Calculated properties

formula; symmetry; case; method; result
Pt2IrPd3Ge3; Pm; under biaxial strain of +1.5% in the (010) plane; r2SCAN meta-GGA; "density of states within about 0.2 eV of the Fermi energy 0.324 states/eV per atom; mean biaxial stress (tension positive) 2.549 GPa"
ZrHf2TiSi4; Pmmm; -; GGA-PBEsol; density of states within about 0.2 eV of the Fermi energy 0.477 states/eV per atom